Calculated properties

Compound & Space group & Functional & Result \\
\hline
Yb2CuGe6 & C2/m, no. 12 & r²SCAN & Yb 5d PDOS per atom integrated over occupied states 2.0; occupied Yb 5d band center relative to the Fermi level -3.99 eV; Yb 4f PDOS per atom integrated over occupied states 13.7; occupied Yb 4f band center relative to the Fermi level -0.33 eV; Cu 3d PDOS per atom integrated over occupied states 9.7; occupied Cu 3d band center relative to the Fermi level -3.76 eV \\
PbTh(AsO4)2 & C2/m & r²SCAN & Pb 6s PDOS per atom integrated over occupied states 1.9; mean energy of the filled lead 6s states measured from the valence band edge -4.78 eV; Pb 6p PDOS per atom integrated over occupied states 0.7; mean energy of the filled lead 6p states measured from the valence band edge -2.87 eV; Th 6d PDOS per atom integrated over occupied states 1.3; mean energy of the filled thorium 6d states measured from the valence band edge -3.47 eV \\
La2Pd6Sb & C2/m, no. 12 & r²SCAN & Sb 5s PDOS per atom integrated over occupied states 1.5; occupied Sb 5s band center relative to the Fermi level -10.29 eV; Sb 5p PDOS per atom integrated over occupied states 3.4; occupied Sb 5p band center relative to the Fermi level -3.81 eV \\
Y4Nb2In3C3 & C2/c, no. 15 & r²SCAN & Y 4d PDOS per atom integrated over occupied states 2.0; Nb 4d PDOS per atom integrated over occupied states 3.9; occupied Nb 4d band center relative to the Fermi level -2.55 eV; In 5s PDOS per atom integrated over occupied states 1.2; occupied In 5s band center relative to the Fermi level -5.33 eV; In 5p PDOS per atom integrated over occupied states 2.2 \\
Mg6AgIn3 & P21/m & r²SCAN & Ag 4d PDOS per atom integrated over occupied states 9.9; occupied Ag 4d band center relative to the Fermi level -5.32 eV; In 5s PDOS per atom integrated over occupied states 1.5; occupied In 5s band center relative to the Fermi level -5.45 eV; In 5p PDOS per atom integrated over occupied states 2.9; occupied In 5p band center relative to the Fermi level -2.95 eV \\
K2Mg[B6O7(OH)6]2·4H2O & P-1 & r²SCAN & K 3p PDOS per atom integrated over occupied states 6.0; mean energy of the filled potassium 3p states measured from the valence band edge -10.76 eV; H 1s PDOS per atom integrated over occupied states 0.4; mean energy of the filled hydrogen 1s states measured from the valence band edge -6.32 eV; B 2p PDOS per atom integrated over occupied states 1.1; mean energy of the filled boron 2p states measured from the valence band edge -5.07 eV \\
Fr2Hg2F7 & C2/m & r²SCAN & Hg 5d PDOS per atom integrated over occupied states 9.7; occupied Hg 5d band center relative to the Fermi level -5.00 eV; F 2p PDOS per atom integrated over occupied states 5.7; occupied F 2p band center relative to the Fermi level -2.55 eV \\
Ce2Ni3OsSi4 & P-4m2 & r²SCAN & Ce 5d PDOS per atom integrated over occupied states 2.6; occupied Ce 5d band center relative to the Fermi level -2.97 eV; Ce 4f PDOS per atom integrated over occupied states 1.1; occupied Ce 4f band center relative to the Fermi level -0.67 eV; Ni 3d PDOS per atom integrated over occupied states 8.8; occupied Ni 3d band center relative to the Fermi level -2.47 eV \\
YMg9Pd3 & C2/m, no. 12 & r²SCAN & Y 4d PDOS per atom integrated over occupied states 2.5; occupied Y 4d band center relative to the Fermi level -1.38 eV; Pd 4d PDOS per atom integrated over occupied states 9.6; occupied Pd 4d band center relative to the Fermi level -3.16 eV \\
Cr2ZrSbO8 & Cmmm, no. 65 & r2SCAN+U & Sb 5p PDOS per atom integrated over occupied states 1.0; occupied Sb 5p band center relative to the Fermi level -5.72 eV; O 2p PDOS per atom integrated over occupied states 5.0; occupied O 2p band center relative to the Fermi level -3.37 eV \\
TlAgScCl6 & C2 & r2SCAN+rVV10 & Tl 6s PDOS per atom integrated over occupied states 1.9; mean energy of the filled thallium 6s states measured from the valence band edge -2.93 eV; Tl 6p PDOS per atom integrated over occupied states 0.7; Ag 4d PDOS per atom integrated over occupied states 9.5; mean energy of the filled silver 4d states measured from the valence band edge -3.11 eV; Sc 3d PDOS per atom integrated over occupied states 1.5 \\
Sr4Pt3Au & Pmm2, no. 25 & r²SCAN & Pt 5d PDOS per atom integrated over occupied states 9.5; occupied Pt 5d band center relative to the Fermi level -2.46 eV; Au 5d PDOS per atom integrated over occupied states 9.8; occupied Au 5d band center relative to the Fermi level -4.87 eV \\
NiRh2B & Pnma, no. 62 & r²SCAN & Ni 3d PDOS per atom integrated over occupied states 8.7; occupied Ni 3d band center relative to the Fermi level -2.25 eV; Rh 4d PDOS per atom integrated over occupied states 8.2; occupied Rh 4d band center relative to the Fermi level -3.13 eV; B 2p PDOS per atom integrated over occupied states 2.4; occupied B 2p band center relative to the Fermi level -4.79 eV \\
Rb2Cd3(SO4)3(OH)2·2H2O & Cmc21, no. 36 & r²SCAN & S 3p PDOS per atom integrated over occupied states 1.2; mean energy of the filled sulfur 3p states measured from the valence band edge -6.06 eV; O 2p PDOS per atom integrated over occupied states 5.0; mean energy of the filled oxygen 2p states measured from the valence band edge -2.97 eV \\
silver hexachlororhenate(IV) & R-3, no. 148 & r2SCAN+rVV10 & Ag 4d PDOS per atom integrated over occupied states 9.9; mean energy of the filled silver 4d states measured from the valence band edge -2.16 eV; Re 5d PDOS per atom integrated over occupied states 5.0; mean energy of the filled rhenium 5d states measured from the valence band edge -3.25 eV; Cl 3p PDOS per atom integrated over occupied states 5.4; mean energy of the filled chlorine 3p states measured from the valence band edge -3.35 eV \\
SrMg6In2 & P4/mmm, no. 123 & r²SCAN & In 5s PDOS per atom integrated over occupied states 1.5; occupied In 5s band center relative to the Fermi level -5.59 eV; In 5p PDOS per atom integrated over occupied states 3.4; occupied In 5p band center relative to the Fermi level -1.88 eV \\
BaCu3Ga2 & Cmcm, no. 63 & r²SCAN & Ga 4p PDOS per atom integrated over occupied states 2.9; occupied Ga 4p band center relative to the Fermi level -3.15 eV \\
AgBiSCl2 & Cmcm, no. 63 & r²SCAN & Ag 4d PDOS per atom integrated over occupied states 9.8; mean energy of the filled silver 4d states measured from the valence band edge -2.74 eV; Bi 6s PDOS per atom integrated over occupied states 2.0; mean energy of the filled bismuth 6s states measured from the valence band edge -10.51 eV; Bi 6p PDOS per atom integrated over occupied states 2.0; S 3p PDOS per atom integrated over occupied states 4.7 \\
Sr10As4O3 & I4/mmm, no. 139 & r2SCAN+rVV10 & As 4s PDOS per atom integrated over occupied states 1.8; occupied As 4s band center relative to the Fermi level -11.38 eV; As 4p PDOS per atom integrated over occupied states 4.9; occupied As 4p band center relative to the Fermi level -3.38 eV; O 2p PDOS per atom integrated over occupied states 5.4; occupied O 2p band center relative to the Fermi level -5.72 eV \\
Ba2Am(BO3)2 & C2/m, no. 12 & r²SCAN & B 2p PDOS per atom integrated over occupied states 1.1; occupied B 2p band center relative to the Fermi level -7.82 eV; O 2p PDOS per atom integrated over occupied states 5.0; occupied O 2p band center relative to the Fermi level -6.18 eV \\
K3NiPd3O8 & C2/m, no. 12 & r2SCAN+U & K 3p PDOS per atom integrated over occupied states 5.9; mean energy of the filled potassium 3p states measured from the valence band edge -13.64 eV; Ni 3d PDOS per atom integrated over occupied states 8.2; mean energy of the filled nickel 3d states measured from the valence band edge -2.99 eV; Pd 4d PDOS per atom integrated over occupied states 8.0; mean energy of the filled palladium 4d states measured from the valence band edge -3.91 eV \\
LaZr4Zn5 & P4/mmm, no. 123 & r²SCAN & La 5d PDOS per atom integrated over occupied states 2.7; occupied La 5d band center relative to the Fermi level -1.64 eV; La 4f PDOS per atom integrated over occupied states 0.2; occupied La 4f band center relative to the Fermi level -0.98 eV; Zr 4d PDOS per atom integrated over occupied states 3.5; occupied Zr 4d band center relative to the Fermi level -1.66 eV \\
Na2Ag2Br5 & Ima2, no. 46 & r2SCAN+rVV10 & Ag 4d PDOS per atom integrated over occupied states 9.8; occupied Ag 4d band center relative to the Fermi level -2.84 eV; Br 4p PDOS per atom integrated over occupied states 5.6; occupied Br 4p band center relative to the Fermi level -2.23 eV \\
RbKIn2Cl4 & P2/m, no. 10 & r2SCAN+rVV10 & In 5p PDOS per atom integrated over occupied states 0.8; Cl 3p PDOS per atom integrated over occupied states 5.6; mean energy of the filled chlorine 3p states measured from the valence band edge -2.44 eV \\
C8H20I4N2O2Pb & C2/c, no. 15 & r2SCAN+rVV10 & I 5p PDOS per atom integrated over occupied states 5.5; mean energy of the filled iodine 5p states measured from the valence band edge -1.34 eV \\
MgCo3Al2 & P4/mmm & r²SCAN & Co 3d PDOS per atom integrated over occupied states 8.1; occupied Co 3d band center relative to the Fermi level -1.52 eV; Al 3p PDOS per atom integrated over occupied states 2.4; occupied Al 3p band center relative to the Fermi level -3.93 eV \\
Y2IrCu2 & C2/m, no. 12 & r²SCAN & Y 4d PDOS per atom integrated over occupied states 2.1; occupied Y 4d band center relative to the Fermi level -2.37 eV; Ir 5d PDOS per atom integrated over occupied states 8.3; occupied Ir 5d band center relative to the Fermi level -2.56 eV; Cu 3d PDOS per atom integrated over occupied states 9.7; occupied Cu 3d band center relative to the Fermi level -3.12 eV \\
Rb3Ag2FeF9 & P-3m1 & r2SCAN+U & Rb 4p PDOS per atom integrated over occupied states 6.0; occupied Rb 4p band center relative to the Fermi level -9.79 eV; Ag 4d PDOS per atom integrated over occupied states 9.6; occupied Ag 4d band center relative to the Fermi level -2.36 eV; Fe 3d PDOS per atom integrated over occupied states 5.5; occupied Fe 3d band center relative to the Fermi level -7.22 eV \\
Sr2PtBi2 & C2/m, no. 12 & r2SCAN+rVV10 & Pt 5d PDOS per atom integrated over occupied states 9.3; occupied Pt 5d band center relative to the Fermi level -2.97 eV; Bi 6s PDOS per atom integrated over occupied states 1.8; occupied Bi 6s band center relative to the Fermi level -11.09 eV; Bi 6p PDOS per atom integrated over occupied states 4.1; occupied Bi 6p band center relative to the Fermi level -2.61 eV \\
Sr2La2MgMnO8 & P4/mmm & r2SCAN+U & La 5d PDOS per atom integrated over occupied states 1.2; mean energy of the filled lanthanum 5d states measured from the valence band edge -2.15 eV; La 4f PDOS per atom integrated over occupied states 0.2; mean energy of the filled lanthanum 4f states measured from the valence band edge -1.37 eV; Mn 3d PDOS per atom integrated over occupied states 4.8; mean energy of the filled manganese 3d states measured from the valence band edge -4.47 eV \\
La5Au2N2 & Ima2, no. 46 & r2SCAN+rVV10 & N 2p PDOS per atom integrated over occupied states 3.9; occupied N 2p band center relative to the Fermi level -2.90 eV \\
Sc4SnBiTe2 & P2/m & r2SCAN+rVV10 & Te 5p PDOS per atom integrated over occupied states 4.7; occupied Te 5p band center relative to the Fermi level -4.27 eV \\